Calculated properties

[DFT (r2SCAN)] In7Sn5 (#25): lattice parameter a = 3.438 Å, b lattice parameter = 10.33 Å, cell length c = 9.058 Å
[hybrid DFT (HSE06)] O3ScV (#148): magnetization M = 0.4 μB/atom
[DFT-PBEsol] Ir4Mg8Sr (#139), neutral native magnesium interstitial (Mg_{i}), 52-atom host supercell: DOS within ~0.4 eV of E_F = 0.617 states/eV per atom
[DFT (LDA)] Al4CaNi2Sc (#38): DOS within ~0.4 eV of E_F = 0.505 states/eV per atom
[r2SCAN+SOC] HfTiGe (I4/mmm), (001) surface, 22.1 Å film: surface formation energy = 1.9 J m-2
[DFT (LDA)] MgZnIn2Si2N6 (P1): volume per atom = 12 Å^3/atom
[v2-sregTM] (10-10) δ-Al3Pd2 surface, 10.9 Å thick film: E_vac − E_F = 4.6 eV
[r2SCAN+SOC] Ga2PdPtTi2 (#187), germanium incorporated on the gallium sublattice (Ge_{Ga}) (next to 3 Pd, 2 Pt and 6 Ti), 1 in every 12 substituted (remark: doubtful: it includes the strain energy of another functional's geometry): substitution energy = 0.1 eV
[DFT-PBEsol] As2Hg (#164), aluminum incorporated on the mercury sublattice (Al_{Hg}), 11.1% Al-doped: calculated occupied-unoccupied gap = 0.000 eV
[TM] tin sesquiselenide (Sn2Se3) (#167), (0001) slab, 6.5 Å thick film: electron affinity χ = 4.3 eV
[DFT (r2SCAN)] Al5Co2 (#194), cadmium incorporated on the aluminum sublattice (Cd_{Al}) (next to 10 Al and 3 Co), 1 in every 20 substituted: DOS within ~0.4 eV of E_F = 0.346 states/eV per atom
[BEEF-vdW] HfTiNb2Co2Si4 (Cm): DOS within ~0.4 eV of E_F = 0.635 states/eV per atom, energy of mixing ΔE_mix (reference states: HfNbCoSi2 and TiNbCoSi2, both in space group C2/m) = 3.791 meV/atom
[DFT (r2SCAN)] Hf2ZnC (P63/mmc), (10-10) surface, 8.4 Å film: surface formation energy = 2.1 J m-2
[hybrid DFT (HSE06)] (010) wurtzite-derived zinc titanium nitride surface, 9.7 Å thick film: calculated band-gap energy = 3.0 eV
[DFT-PBEsol] Cd3Zn2S2Te3 (Imm2): conduction-band effective mass = 0.08 m0
[DFT-PBEsol] (101) IrNi4Sc5 surface (#123), 9.2 Å thick film: surface formation energy = 2.1 J m-2
[SevenNet-0 (machine-learned potential)] wurtzite magnesium telluride (#186), molybdenum incorporated on the magnesium sublattice (Mo_{Mg}), 1 in every 24 substituted: substitution energy = 3.3 eV
[MGGAC] AsGa3NSb (#8): DOS within ~0.2 eV of E_F = 0.069 states/eV per atom
[PBEsol+D3(BJ)] Hg2STe (I-42d), (110) surface, 8.8 Å film: ionization potential (IP) = 5.2 eV
[OFR2] MnPtCu2 (I4/mmm): DOS within ~0.4 eV of E_F = 0.391 states/eV per atom, spin polarisation of the electronic states near the Fermi level = -11.30 %, maximum atom-resolved spin moment = 3.821 μB
[DFT-PBEsol] cesium tetrabromogallate (CsGaBr4) (#62), (100) slab, 12.2 Å thick film: ionization potential (IP) = 6.8 eV
[HISS+SOC] CdHg2STe2 (Imm2), (100) surface, 4.5 Å film: calculated band-gap energy = 1.9 eV
[PET-OMat-S+D3(BJ) (machine-learned potential)] Sb4Se3 (#166), neutral missing selenium atom (v_{Se}) (6-fold site), supercell of 28 atoms, under antimony-rich conditions: formation energy E_f = 1.5 eV
[DFT-PBEsol] (11-20) AgNiPt2 surface (#166), 6.8 Å thick film: DOS within ~0.2 eV of E_F = 1.263 states/eV per atom, spin polarisation of the electronic states near the Fermi level = -52.26 %, maximum atom-resolved spin moment = 0.848 μB